Crystal	System	Functional	Remark	Result
orthorhombic (Pca2_1) Hf0.5Zr0.5O2(001) ferroelectric capacitor with Ti-terminated TiN(111) electrodes at zero bias	8 cation planes thick, ordered alloy, rock-salt TiN strained to fit the film, single domain, polarization counted from cubic fluorite, with Si in place of all the outermost cations at its top interface, polarized away from the top interface, planes counted from the interface that the polarization points away from	r2SCAN+rVV10	not checked against measurements; an interface reacted; the film became distorted at an interface	density of states at the Fermi level in cation plane 7 0.048 per eV per cation; density of states at the Fermi level in cation plane 8 0.31 per eV per cation
MoF6(g) + 6 SiH(CH3)3(g) → Mo(s) + 6 SiF(CH3)3(g) + 3 H2(g)	-	rev-vdW-DF2	this method missed its lab check, putting depositions too far uphill	electronic reaction energy -6.89 eV; reaction free energy with each gas at 1 bar (200 °C) -8.08 eV; reaction free energy with each gas at 1 bar (300 °C) -8.30 eV; reaction free energy with each gas at 1 bar (400 °C) -8.54 eV